Calculations on intermetallic YCr₄Al₈ (I4/mmm) with DFT (r2SCAN) yield a log moment slope with log volume of 0.99 and a hydrostatic bulk modulus of 96.8 GPa.
With r2SCAN+U+rVV10, we obtain for C₄H₁₆Mn₂N₂O₁₄P₂ (P2₁/c) a mean Bader basin volume (N) of 12.8 Å³, a mean Bader basin volume (H) of 3.2 Å³, a mean Bader basin volume (Mn) of 10.2 Å³, a mean Bader basin volume (C) of 6.2 Å³, a mean Bader basin volume (P) of 2.8 Å³ and a mean Bader basin volume (O) of 16.1 Å³.
With DFT (r2SCAN), we obtain for RbNaNiAs2 (Cmcm) a field gradient Vzz (Rb) of -2.81 ×10²¹ V/m², a field gradient's asymmetry (Rb) of 0.25, a quadrupole coupling size (Rb) of 9.08 MHz, a highest NQR line (Rb) of 4.58 MHz, a field gradient Vzz (Na) of 0.56 ×10²¹ V/m² and a field gradient's asymmetry (Na) of 0.72.
With r2SCAN+rVV10 shifted to the HSE06 gap, we obtain for AlHS (Pnnm) a refractive index at 589 nm (along a) of 2.08, a refractive index at 589 nm (along b) of 2.06 and a refractive index at 589 nm (along c) of 2.13.
Calculations on lanthanum cobalt germanide (La₃Co₂Ge₂) (Immm) with DFT (r2SCAN) yield a field gradient Vzz (Co) of -4.32 ×10²¹ V/m², a field gradient's asymmetry (Co) of 0.43, a quadrupole coupling size (Co) of 43.9 MHz, a highest NQR line (Co) of 9.23 MHz, a field gradient Vzz (Ge) of 2.08 ×10²¹ V/m² and a field gradient's asymmetry (Ge) of 0.85.
With r2SCAN+rVV10, we obtain for barium silver gallium nitride (Ba₂AgGaN) (P2₁/m) a resistivity times mean free path along worst axis of 75.9 ×10⁻¹⁶ Ω m².
Calculations on Na₃BP₂O₈ (C2/c) with DFT (r2SCAN) yield an electron mass (at 17° from the normal to the bc plane) of 0.55 m_e, an electron mass (along b) of 0.56 m_e and an electron mass (at 17° from c) of 0.58 m_e.
Calculations on rubidium calcium bromide (Rb₂Ca₃Br₈) (C2/m) with r2SCAN+rVV10 yield a mean Bader charge (Rb) of 0.86 e, a mean Bader charge (Ca) of 1.57 e and a mean Bader charge (Br) of -0.80 e.
With DFT (r2SCAN), we obtain for niobium chromium aluminum carbide (Nb₄Cr₂Al₃C₃) (C2/c) a largest spin moment within a sphere of 1.83 μB and a best other order less best altermagnet of -121 meV per magnetic atom.
Calculations on sodium lithium palladium fluoride (Na₂LiPdF₆) (P2₁/c) with r2SCAN shifted to the HSE06 gap yield a refractive index at long wavelengths of 1.58, an electronic permittivity of 2.51, a refractive index at 589 nm of 1.62, a birefringence at long wavelengths of 0.043, a birefringence at 589 nm of 0.046 and a Abbe number of 19.
Calculations on intermetallic CaAu₄In (Cmcm) with DFT (r2SCAN) yield an absorption of a small sphere in water (400 to 700 nm) of 23 μm²/μm³ and an absorption of a small sphere in water (700 to 1350 nm) of 3.5 μm²/μm³.
With DFT (r2SCAN), we obtain for intermetallic PdIn₂Sn₂ (I4₁/amd) a quadrupole coupling size (In) of 263 MHz, a highest NQR line (In) of 43.4 MHz, a field gradient Vzz (Sn) of 7.37 ×10²¹ V/m² and a field gradient's asymmetry (Sn) of 0.16.